Calculated properties

Calculations on a neutral Mn-site vacancy (VMn) (next to 4 Fe and 8 Ni) in Mn₂Fe₃Ni₃ (P4mm) (32-atom cell, from the pure elements) with r²SCAN+rVV10 (remark: doubtful: it includes the strain energy of another functional's geometry) yield a formation energy E_f of 2.75 eV. Calculations on a neutral La-site vacancy (VLa) (site 1 of 2) in SrLa₂ZrO₆ (R3) (70-atom cell, from the pure elements) with HSE06 hybrid DFT (remark: doubtful: it includes the strain energy of another functional's geometry) yield a formation energy E_f of 12.28 eV. Calculations on RaCrS₂ (0 0 1) (P4/nmm) (9.1 Å film) with optPBE-vdW yield a density of states N(E) averaged over approximately EF ± 0.2 eV of 0.159 states/eV per atom, a spin polarization P close to the Fermi level of 85.48 % and a maximum site-projected spin moment of 3.452 μB. Calculations on the (010) surface of Cu2HgSiSeTe3 (Cm) (4.3 Å film) with HSEsol (remark: doubtful: the cells may differ in a second way, such as a distortion that only some of them made, so their differences needn't come from the stated change) yield a CBM depth below vacuum of 4.35 eV. Calculations on CrIr₄ (0 0 1) (I4/m) (9.4 Å film) with DFT (PBEsol) yield an E_vac − EF of 5.33 eV. Calculations on Ir₂P₃N (P2₁) with SevenNet-l3i5 (machine-learned potential) (remark: doubtful: it relaxed to a cell whose proportions differ from the given one's by over 8%) yield a Voigt–Reuss–Hill shear modulus of 56.64 GPa, an E_VRH of 151.8 GPa, a highest phonon frequency at q = 0 for the cell used in the calculation of 841.0 cm⁻¹, a ΔE_mix vs. P21/c IrN₂ and P21/c IrP₂ of 126.5 meV/atom, a polycrystalline Poisson's ratio ν (Hill average) of 0.340 and a longitudinal sound velocity vl (polycrystalline) of 4.989 km/s. With r²SCAN+rVV10, we obtain for a Pb atom occupying an Al lattice site (PbAl) in G-phase MnAl₁₂ (1 in 24) a density of states N(E) averaged over approximately EF ± 0.4 eV of 0.293 states/eV per atom. Calculations on the (001) surface of IrCo2 (C2/m) (5.8 Å film) with SevenNet-l3i5 (machine-learned potential) yield a surface formation energy of 2.60 J m⁻².